{"compound": "oxygen vacancy with incorporated fluorine near the interface between amorphous SiO2 and the amorphous InGaZnO4 beneath it", "system": "a-InGaZnO4 side of interface 2, d = 3.1 Å", "method": "HSE06", "remark": "one site in one model; a lower structure may be missing; not checked against measurements", "binding energy (positive if bound) relative to interstitial F 5.1 Å into the amorphous InGaZnO4, Fermi level at the VBM of amorphous InGaZnO4 [eV]": 2.41, "F binding energy relative to interstitial F 5.1 Å into a-InGaZnO4, positive if bound, E_F at midgap of a-InGaZnO4 [eV]": 2.41}